DFT results

rhombohedral Bi<sub>2</sub>KLiO<sub>6</sub> [R32]
functional: DFT (PBEsol)
remark: doubtful: the cell and its end members may not have kept one structure
energy of mixing from LiBiO3 and KBiO3 in the R-3c structure: 67.24 meV/atom